Simulation summary

crystal & symmetry & case & method & result \\
\hline
Ru4GeSi3 & R3, rhombohedral & point defect V(Ru)^{0} (next to 2 Ge, 6 Ru and 5 Si), relative to the pure elements, supercell of 32 atoms & DFT (PBEsol) & formation energy 1.3 eV \\
Al2Mg & P-3m1, trigonal & (0001) surface, t_film = 21.5 Å & DFT-LDA & work function 4.0 eV \\